Simulation summary

amorphous InGaZnO4, O atom (bonded to 2 In, 1 Ga and 1 Zn; 2.90 Å from the defect) at an O vacancy (charge +2; the missing O was bonded to 2 Ga and 1 Zn; nearest metals Zn at 1.9 Å, Ga at 2.1 Å, Ga at 2.7 Å, In at 3.6 Å and Ga at 3.8 Å)
functional: LAK on r2SCAN geometries
remark: such values missed their lab check; a learned potential made the glass; includes a lasting rearrangement of the glass
C_Q(¹⁷O): 3.05 MHz